Simulation summary

| formula | space group | method | bulk modulus K [GPa] |
|---|---|---|---|
| GaFeBi₂O₆ | Pc, monoclinic | r2SCAN+U | 112 |
| Zr₂MgH₆ | P3̄m1, trigonal | PBEsol | 99 |